Simulation summary

[r2SCAN ΔSCF on r2SCAN+rVV10 geometries] dried amorphous SiO2, with strained, exposed Si and 1.4 free OH per nm², F atom (in F3Si; bonded to Si; one of 3 alike) of reacted SiF4 (split into F3Si (on O) and F (on Si)), coverage 0.69 per nm² (remark: not checked against measurements; one small patch, and a learned potential made the glass; the surface is metastable, as it has a lower form; other products may be lower): F 1s XPS chemical shift referenced to the F atom bonded to Si in the free SiF₄ molecule = -1.28 eV, F 1s initial-state shift vs. Si-bound F in SiF₄(g) = 0.03 eV, screening contribution to the F 1s binding energy shift with respect to F bound to Si in gaseous SiF₄ = -1.31 eV
[harmonic transition-state theory on r2SCAN+rVV10//rev-vdW-DF2] fragmentation Ta(CH₃)₃(a) → Ta(CH₃)₂(a) + CH₃(a) on (10-11)-oriented ε-TaN with nitrogen termination (remark: the same calculation in rev-vdW-DF2 missed its lab check on barriers): log10 of the forward rate constant in s⁻¹ at 200 °C = 10.9, log10 of the forward rate constant in s⁻¹ at 300 °C = 11.2, log10 of the forward rate constant in s⁻¹ at 400 °C = 11.5, log10 of the site-normalized backward rate constant in s⁻¹ at unit coverages, 300 °C = 6.5
[r2SCAN with HSE06 band edges] FeSi-type ruthenium monosilicide in P2₁3, point defect B_Si, in the growth that favours it most, with chemical potentials relative to the elements of -0.37 eV for B and -0.98 eV for Si (remark: an unsure finite-size correction; not checked against measurements): energy of formation for net charge -1 with the electron chemical potential at the VBM = 1.56 eV, formation energy with the Fermi level at midgap = 1.19 eV
[HSE06 on r2SCAN+rVV10 geometries] polar orthorhombic (Pca21) HfO2 with Ce on 6.25% of the cation sites, (111) film at 0% biaxial strain, one quasi-random Hf30Ce2O64 cell, uniform polarization reversal with the polar and spacer layers swapping roles (remark: not checked against measurements; may be too low, as this method's own top may lie elsewhere; another path to the same state is lower): switching barrier Eb = 51.4 meV per formula unit
[r2SCAN with semicore states] am-InGaZnO₄, O atom (bonded to 1 In, 1 Ga and 1 Zn at 1.83 to 2.17 Å), defect-free, quenched sample 1 (remark: such values missed their lab check; a learned potential made the glass): nuclear quadrupole coupling constant C_Q of ¹⁷O = 5.60 MHz
[RPBE//rev-vdW-DF2] OH adsorbed on F-precovered Mo(110) with 7.1 F atoms per nm², 1.12 nm² cell (remark: the same calculation in rev-vdW-DF2 missed its lab check on clean surfaces): formation energy relative to H₂O(g) and H₂(g) = -0.58 eV, ΔΔE_ads vs. clean surface (positive = weaker binding) = 0.30 eV
[r2SCAN+rVV10] hydrogenated amorphous silicon carbonitride (SiCN:H) with 39% H (modelled as Si36N22C28H54), reaction Si-N + H2S → Si-SH + H-N of one molecule with one Si-N bond, at one 1.73 Å bond picked as typical, with the attacked Si bonded to 2 N and 2 C, and the leaving N to 1 H and 2 Si at angles of 121° and 123° to the bond (remark: the glass is a bond-switching model): calculated zone-center band gap of the bare supercell before adding the molecule = 4.08 eV, calculated Γ-point electronic gap of the cell in the initial state (molecule in place, not yet reacted) = 4.10 eV
[harmonic transition-state theory on r2SCAN+rVV10//rev-vdW-DF2] cyclo[C(CHC)CHCHCHCHCH]_ad + O_ad → cyclo[C(CHC)CHCCHCHCH]_ad + OH_ad on the (10-11) surface of Ru (remark: the same calculation in rev-vdW-DF2 missed its lab check on barriers; close to its periodic image, so may depend on the cell's size): log10 of the site-normalized forward rate constant in s⁻¹ at unit coverages, 200 °C = -6.1, log10 of the site-normalized forward rate constant in s⁻¹ at unit coverages, 300 °C = -2.7, log10 of the site-normalized forward rate constant in s⁻¹ at unit coverages, 400 °C = -0.3, log10 of the site-normalized backward rate constant in s⁻¹ at unit coverages, 300 °C = 3.3
[PBEsol on rescaled r2SCAN geometries] copper (Cu) in Fm-3m, pair of substitutional Ru and Cl atoms on the Cu sublattice, 108-site supercell, 2.38 Å apart, on lattice sites 2.53 Å apart, sharing 4 host neighbours (remark: the same calculation in r2SCAN missed its lab check on indium's pairs in Cu and Ag; the interaction reaches far, so further shells and periodic images may matter): binding energy (positive for attraction) = 0.021 eV
[r2SCAN+rVV10] one Sn atom on free-standing graphene with a six-atom hole (one ring) whose 6 rim atoms each carry one H (remark: this method missed its lab check): binding energy at the most stable site, relative to the free atom (positive = bound) = 1.29 eV, energy at the penetration transition state, referenced to the free atom = 0.44 eV, lowest-energy-site energy with respect to bulk tin = 2.10 eV, ΔETS for passing through the sheet (ref. bulk Sn) = 3.83 eV, ΔE_min (ref. adatom on pristine sheet) = -0.83 eV, energy at the top of the pass-through path measured from the adatom state on the pristine monolayer = 0.90 eV
[ωB97M-V//ωB97X-D3(BJ)] the gas-phase protolysis NbF5 + HCOOH → Nb(HCOO)F4 + HF (remark: this method missed its lab check on activation energies; the saddle lies below the separated products): 298 K activation enthalpy for the singlet channel measured from the separated-reactant asymptote = -5.6 kJ mol⁻¹
[r2SCAN+rVV10] rock salt Al0.67Sc0.33N with Mg on 4.17% of the cation sites and O on 4.17% of the anion sites, stress-free, one quasi-random Al30Sc16Mg2N46O2 cell (remark: this method missed its lab check): E − Ewz = 92.3 meV per formula unit
[r2SCAN-D4/SMD//B3LYP-D4] the aqueous cleavage of the Si-O bond of Si(OH)3-OAl(OH)2(H2O) (a cluster model of a silicate of Al) by HF, 3 further explicit waters, etchant at 1 mol/L, associative path (remark: this method missed its lab check; includes the metal's uptake of water; the metal may hold too few waters; forms with a further bridge, which can be much lower, were left out): Gibbs energy change ΔG for forming the prereaction complex from the separated reactants at 25 °C = -26.2 kJ mol⁻¹, G(TS1) − ΣG(isolated reactants) at 25 °C (Si–F bond formation and 2 H transfers) = 26.9 kJ mol⁻¹, ΔG for forming the first intermediate, an adduct, from the separate reactants at 25 °C = 21.5 kJ mol⁻¹, G_rel of intermediate 2 (adduct, 25 °C, reference: reactants at infinite separation) = 4.1 kJ mol⁻¹, relative Gibbs energy of the third transition state (hydrogen transfer, 25 °C, separated reactants = 0) = 11.9 kJ mol⁻¹, Int3 adduct free energy vs. free reactants (25 °C) = 12.3 kJ mol⁻¹
[ωB97M-V/C-PCM//B3LYP-D4 with no outer waters] the aqueous equilibrium [Pb(H2O)6]²⁺ + C3H3N2⁻ ⇌ [Pb(C3H4N2)(OH)(H2O)2]⁺ + 3 H2O, ligand, in any protonation state: pyrazole (remark: the same calculation in ωB97M-V/SMD missed its lab check): log10 of the complex formation constant at 25 °C = 19.5
[PBEsol ΔSCF on r2SCAN+rVV10 geometries] bare Si(100), with buckled dimers (p(2×2)), surface Si atom (bonded to 3 Si, and to Al of the adsorbate; 0.2 Å below the adsorbate-free surface's top heavy atom; one of 2 alike) beside reacted AlMe2Cl (split into CH3AlCl (on Si) and CH3 (on Si)), coverage 0.85 per nm² (remark: its lab check passed, but had no case like this; other products may be lower): Si 2p3/2 BE (vs. E_vac of the adsorbate-free surface, one-point calibration to experiment) = 103.85 eV, Si 2p3/2 core-level shift with respect to the substrate line = -0.49 eV
[PBE0-D3(BJ) on r2SCAN+rVV10 geometries] Si₃N₄ in non-crystalline form, reaction Si-N + NH3 → Si-NH2 + H-N of one molecule with one Si-N bond, lowest found in a search over such bonds (remark: barely checked against measurements; a learned potential made the glass; probably about 0.2 eV too low, to judge by coupled cluster on molecules; the attacked bond doesn't fully break): E(TS) − E(free molecule) − E(empty glass) = 0.41 eV
[RPBE//rev-vdW-DF2] reaction Ti(N(CH3)2)2(Cp)* → Ti(N(CH3)2)2* + (Cp)* on Si-terminated C49-TiSi2(021) (axes a < c < b) (remark: only an estimate, as no saddle converged): intrinsic activation energy of the surface step, from the adsorbed reactant = 1.15 eV
[r2SCAN] In-Ga-Zn oxide (amorphous, 4:2:3 metal atomic ratio), Zn atom (bonded to 3 O and 1 H; to 4 O without the defect; 2.07 Å from the defect) at an O vacancy holding one H (charge +1; as H on metal; the missing O was bonded to 2 In and 1 Zn; nearest metals In at 2.0 Å, Zn at 2.1 Å, In at 2.1 Å, Ga at 3.5 Å and In at 3.5 Å) (remark: such values missed their lab check; a learned potential made the glass): zinc-67 quadrupolar coupling C_Q = 53.0 MHz, EFG asymmetry parameter η = 0.27
[LAK on r2SCAN geometries] In-Ga-Zn oxide (amorphous, 3:1:1 metal atomic ratio), Ga atom (bonded to 4 O; 3.21 Å from the defect) at an O vacancy (charge 0; the missing O was bonded to 2 In and 2 Zn; nearest metals In at 1.7 Å, Zn at 2.1 Å, In at 2.2 Å, Zn at 2.6 Å and Ga at 3.2 Å) (remark: such values missed their lab check; a learned potential made the glass; the sign means little, as η is near 1): ⁷¹Ga QCC (C_Q) = 9.5 MHz
[r2SCAN on r2SCAN+rVV10 geometries] Ir(111)-(2×2)-O (θ = 1/4, fcc sites), surface O atom (bonded to 3 Ir, and to Al of the adsorbate; 0.1 Å above the adsorbate-free surface's top heavy atom) beside intact adsorbed AlCl3, coverage 0.98 per nm²: Bader charge on O in the ground state = -1.16 e, Bader charge of O with the core hole (hole charge included) = -0.81 e
[PBE0-D3(BJ)] gas-phase reaction Y(hfac)3 → Y(hfac)2 + hfac, hfac: hexafluoroacetylacetonato (remark: not checked against measurements): BDE at 298 K = 458.5 kJ mol⁻¹, molar reaction entropy Δ_rS_m at 298 K and 1 bar = 213 J/(mol K)
[LDA] few-layer WS₂ (N = 3) in the AbA CaC AbA configuration, sites lettered from the bottom, anions in capitals, doped by two symmetric gates, carriers at 300 K, atoms held fixed, steps are vacuum above minus below, each extrapolated to the plane midway between the outermost atoms (remark: the same calculation in r2SCAN+rVV10 missed its lab check): electrostatic potential step Δφ at a 2D electron density of 3×10¹³ cm⁻² = 0.0 mV
[rev-vdW-DF2] the reaction Sc(acac)2* + H* → Sc(acac)* + Hacac* on Sc/Si-terminated ScSi(010) (axes c < a < b), Hacac: acetylacetone (enol), acac: acetylacetonate (remark: this method puts whole depositions too far uphill; the program warned about an electronic state): energy of reaction with all species adsorbed separately = 2.60 eV
[binary-encounter-Bethe (BEB) theory on Hartree-Fock orbitals with an ωB97M-V threshold] gaseous TiH(NHMe)3, name: hydridotris(methylamido)titanium (remark: not checked against measurements; Hartree-Fock's electronic state may differ from DFT's): total electron ionization (EI) cross-section maximum = 20.2 Å², electron energy at the ionization cross section maximum = 75 eV